tetragonal PbTiO₃
functional: DFT (PBE)
remark: doubtful: it relaxed to a cell whose proportions differ from the given one's by over 8%
energy relative to the I4/m structure: -1.82 meV/atom

Sr2CdWO6 (Imm2)
functional: r2SCAN+D3(BJ)-ATM
remark: doubtful: it includes the strain energy of another functional's geometry
energy relative to the I4/m structure: 53.82 meV/atom